When a random distribution of interstitial carbon in Al3Ru2 (No. 139) (concentration of 6.0 per 100 host sites) is calculated with PBEsol, the typical C–C nearest-neighbor distance is 3.54 Å, the typical d_NN(C→Ru) is 2.11 Å, the typical d_NN(C→Al) is 1.93 Å, the typical Ru–Ru nearest-neighbor distance is 3.01 Å, the typical d_NN(Ru→Al) is 2.52 Å and the typical Al–Al nearest-neighbor distance is 2.67 Å.